Simulation summary

CMoSnZr (space group Pmm2)
functional: PBEsol
DOS within ~0.2 eV of EF: 0.894 states/eV per atom
average electron speed at the Fermi level: 3.022 10⁵ m/s

ordered PbS0.25Se0.25Te0.5 (space group R3m), under biaxial strain of +1% in the (0001) plane
functional: SevenNet-0 (machine-learned potential)
E(ε) − E(0): 0.991 meV per atom
average in-plane stress (tensile positive): 0.521 GPa

Cs2AgGaCl6 (space group P-3m1), +1.6% uniaxial strain along [0001]
functional: PW91
conduction-band effective mass: 0.75 m0

CdHgZn6S8 (space group P3m1)
functional: PBEsol
calculated energy gap: 0.82 eV